With r²SCAN with semicore states, we obtain for an O atom (bonded to 1 In and 2 Ga at 1.93 to 2.08 Å) in amorphous InGaZnO4 (cooled at 270 K/ps) (defect-free, quenched sample 3) (remark: such values missed their lab check; a learned potential made the glass; the sign means little, as η is near 1) a quadrupole coupling C_Q of ¹⁷O of -4.10 MHz.